Simulation summary

Task: estimate the r2SCAN result for calcium bismuth scandium oxide (CaBiSc2O6) (space group No. 146).
Answer: hole mass (in the ab plane) 6.9 m_e and hole mass (along c) 36 m_e

Task: estimate the r2SCAN result for LaMg10Zn2 (space group Fmmm).
Answer: elastic constant (C44) 46.5 GPa, elastic constant (C55) 30.9 GPa and elastic constant (C66) 35.3 GPa

Q: What does r2SCAN give for SrFeIrAs2 (space group I-4m2)?
A: The nearest neighbours (Fe–As) is 2.45 Å, the nearest neighbours (Ir–As) is 2.45 Å and the nearest neighbours (Sr–As) is 3.31 Å.

Q: What does r2SCAN+rVV10 give for Nb2PdSe6 (space group C2/m)?
A: The unscreened plasma energy of free electrons is 1.82 eV, the least unscreened plasma energy over polarisations is 0.44 eV, the lowest plasmon is 20.19 eV, the sunlight absorbed by an opaque piece is 61 %, the daylight through a 10 nm film is 36 % and the width of hyperbolic range is 0.00 eV.

Task: estimate the r2SCAN result for intermetallic Mo2Pd4Pt3 (space group No. 2).
Answer: electrons per atom (filled shells, Mo 4d) 5.1, band centre from the Fermi level (filled shells, Mo 4d) -2.87 eV, electrons per atom (filled shells, Pd 4d) 9.2, band centre from the Fermi level (filled shells, Pd 4d) -3.21 eV, electrons per atom (filled shells, Pt 5d) 8.9 and band centre from the Fermi level (filled shells, Pt 5d) -3.66 eV

Q: What does r2SCAN give for BaCrThN4 (space group P21/m)?
A: The field gradient Vzz (Ba) is 6.69 ×10²¹ V/m², the field gradient's asymmetry (Ba) is 0.36, the quadrupole coupling size (Ba) is 38.2 MHz, the highest NQR line (Ba) is 19.5 MHz, the field gradient Vzz (Cr) is -4.29 ×10²¹ V/m² and the field gradient's asymmetry (Cr) is 0.01.

Q: What does r2SCAN give for yttrium aluminum germanide (Y3Al4Ge2) (space group No. 12)?
A: The volume is 21 Å³/atom.

Task: estimate the r2SCAN result for intermetallic Ca3Mg2Pt3 (space group No. 193).
Answer: interband ε2 (0.5 eV) 82, interband ε2 (0.75 eV) 54, interband ε2 (1 eV) 34, interband ε2 (1.25 eV) 36, interband ε2 (1.5 eV) 24 and interband ε2 (2 eV) 12

Q: What does r2SCAN give for Ta4AlSiC2 (space group No. 187)?
A: The calculated band gap is 0.0 eV.

Task: estimate the r2SCAN result for titanium copper indium carbide (Ti4CuInC2) (space group No. 187).
Answer: interband ε2 (3 eV) 16 and interband ε2 (5 eV) 10

Q: What does HSE06 give for Cs2CeHo2Se6 (space group C2/m) (remark: 4f levels left out)?
A: The calculated band gap is 2.1 eV.

Task: estimate the r2SCAN result for intermetallic Sr2Mg16Ag (space group No. 160).
Answer: resistivity times mean free path along worst axis 23.6 ×10⁻¹⁶ Ω m²